Computed values

Within r²SCAN, Al at the Σ19 (116)[1-10] symmetric tilt grain boundary in bcc Mo (substituting for Mo, 1.63 solute atoms per nm²) is found to have a nearest-neighbour Al–Mo spacing (minimum) of 2.57 Å, a Bader charge q$_{B}$ of the Al impurity of 1.19 e and a normal expansion relative to the clean grain boundary of -0.09 Å.